DFT results

Within r2SCAN+rVV10, quasi-harmonic to first order, tetragonal Al2GeTe [I-42d] is found to have a direction-averaged linear expansion coefficient αL(300 K) computed with the r2SCAN functional of 5.9 ppm/K, a r2SCAN average linear TEC in the range 300–1000 K of 6.7 ppm/K, a r2SCAN-calculated mean Grüneisen constant at 300 K of 0.71, an isochoric temperature derivative of pressure at 300 K from r2SCAN of 1.01 MPa/K, a linear thermal expansion coefficient along the a axis at 300 K (r2SCAN) of 6.5 ppm/K and an αb (300 K, r2SCAN) of 6.5 ppm/K.